DFT results

When N on O's site next to interstitial H in wurtzite ZnO (P63mc) (charge +1, spin 1/2, about Cs symmetry, nucleus: Zn with 3 O at 1.89 to 1.91 Å, 1 H at 2.17 Å and 1 N at 2.30 Å, 2.3 Å from the atom with the most spin) is calculated with PBEsol on HSE06 geometries, the C_Q(⁶⁷Zn) is 46.8 MHz and the spin density integrated over the atom's Voronoi cell is 0.036 electrons.
When a fluorine interstitial defect paired with a magnesium dopant on a zinc site (F_i–Mg_Zn) in InGaZnO4 (indium gallium zinc oxide) (#10) (Ga and Zn ordered in rows, charge 0, spin 1/2, about C1 symmetry, nucleus: Zn with 5 O at 1.96 to 2.08 Å, 2.08 Å from the atom with the most spin) is calculated with HSE06 hybrid DFT (remark: a lower, rearranged state exists), the C_Q(⁶⁷Zn) is -13.4 MHz, the asymmetry parameter η is 0.32, the spin density integrated over the atom's Voronoi cell is 0.000 electrons, the net s-electron spin within the atom's projector augmented-wave sphere is -0.006 electrons, the local p-channel spin population (PAW-sphere projection) is -0.006 electrons and the atomic d spin population ρ_d (PAW sphere) is 0.012 electrons.